Computed values

At the r2SCAN+U shifted to the HSE06 gap level, AgFeGe2O6 in C2/c shows a refractive index at 589 nm (along c) of 1.95, a refractive index at 589 nm (along b) of 1.99 and a refractive index at 589 nm (perpendicular to the bc plane) of 2.01.
According to r2SCAN, NbNiZn in P6_3/mmc has a field gradient Vzz (Nb) of 4.12 ×10²¹ V/m², a field gradient's asymmetry (Nb) of 0.00, a quadrupole coupling size (Nb) of 31.9 MHz, a highest NQR line (Nb) of 5.32 MHz, a field gradient Vzz (Ni) of 1.60 ×10²¹ V/m² and a field gradient's asymmetry (Ni) of 0.00.
According to r2SCAN+rVV10, FeIn2Te3Se in P1 has an elastic constant (C45) of 0.2 GPa, an elastic constant (C46) of 0.0 GPa and an elastic constant (C56) of 0.1 GPa.
At the r2SCAN level, CaMgIrSn in Cmc21 shows a volume of 22 Å³ per atom.
According to r2SCAN+U, corundum-type Co2O3 has an energy above hull of 44 meV/atom and a density of 6.49 g/cm³. Experimentally, Co2O3 (phase not stated) has a density of 5.18 g/cm³ (given as specific gravity).
According to r2SCAN, IrPdPt2 in P4/mmm has a sizes of spin moments (with spin-orbit coupling, Ir) of 0.13 μB, a sizes of spin moments (with spin-orbit coupling, Pd) of 0.06 μB, a sizes of spin moments (with spin-orbit coupling, Pt) of 0.06 μB and a net spin moment (with spin-orbit coupling) of 0.30 μB per formula unit.
According to r2SCAN, Y3Sc4S8 in C2/m has a width of hyperbolic range of 0.00 eV and a mean interband ε2 from 800 to 2500 nm of 5.2.
According to r2SCAN, Sr3Pd3Zn2 in Cmcm has a nearest neighbours (Pd–Zn) of 2.60 Å and a nearest neighbours (Sr–Pd) of 3.08 Å.